Simulation summary

crystal; case; functional; remark; shift of the electron barrier (positive if the effective work function rises) [eV]
N vacancy in a stack of amorphous Al2O3 sandwiched between TaN(001) electrodes, with an excess of 4.8 O per nm²; N = 8.0×10¹³ cm⁻², inside the electrode at 4.4 Å from interface 1, first shell of 6 Ta; HSE06; "one site in one model; only its sign was checked against measurements"; 0.12